[DFT-r2SCAN] MgGaNO [Pca21], (100) surface, 11.2 Å film: E_vac − E_CBM = 3.1 eV
[PET-OMat-S (machine-learned potential)] Ni2PtCo2 [I4/mmm, No. 139]: B_0 = 207 GPa